Simulation summary

Compound; Symmetry; Case; Functional; Remark; Result
Rb2MgI4; I4/mmm; -; BLYP; -; average electron effective mass 0.43 m0
RuPt intermetallic; #187; -; OFR2; -; "basal-plane ρλ 5.294 10⁻¹⁶ Ω m²; ρ × λ parallel to the c axis 5.081 10⁻¹⁶ Ω m²"
Mg4Cd3O7; I4/mmm; -; OFR2; -; average electron effective mass 0.31 m0
TaZnBi intermetallic; #139; -; DFT-r2SCAN; -; "calculated density 12.10 g/cm^3; ⟨d_NN⟩ 2.853 Å; a-axis lattice constant 4.196 Å; unit-cell edge length c 14.19 Å; average nearest-neighbor distance at the 12-coordinate Ta site 2.944 Å"
InAl4N5 (indium aluminum nitride); #44; (001) in-plane biaxial strain of -3%; PET-MAD-S 1.6 (machine-learned potential); -; "isotropic average of the lattice thermal conductivity tensor at 300 K 88.59 W/(m K); directionally averaged lattice thermal conductivity at 300 K without isotope scattering 88.98 W/(m K)"
CrNb2CN2; Immm; -1.5% biaxial strain in the (010) plane; DFT-HSE06; -; magnetization M 0.00 μB per atom
AgMgO6Se2; #12; [100] axis strained uniaxially by +2.4%; r2SCAN-L; -; atomic volume 14.9 Å³ per atom
As4CdSi2Zn; #82; (100) in-plane biaxial strain of +1%; DFT-PBEsol; -; atomic volume 22.7 Å³ per atom
As3PS6; #6; -; rVV10; -; average electron effective mass 0.29 m0
AgY4Ga3; P4/mmm; -; DFT-PBEsol; without LO-TO splitting; highest Γ-point phonon frequency 203 cm-1
HfRePtSe6; P3m1; -; WC; -; magnetization M 0.10 μB per atom
Nb2NiSi2 (niobium nickel silicide); #71; -; HISS; without LO-TO splitting; highest Γ-point phonon frequency 506 cm-1
PtSe3TaTe; #8; (100) in-plane biaxial strain of -3.6%; rVV10; -; lowest optical phonon frequency at Γ (imaginary shown as negative) 69.84 cm-1
ZnHg3S4 (zinc mercury sulfide); #160; -; DFT-r2SCAN; doubtful: the gap is so narrow that the bands may be inverted; average electron effective mass 0.03 m0
BaPt intermetallic; #194; -; DFT-r2SCAN; without LO-TO splitting; highest Γ-point phonon frequency 143 cm-1
CsGaH4 (cesium gallium hydride); #216; -; r2SCAN+D4; -; total (electronic + ionic) dielectric constant 5.0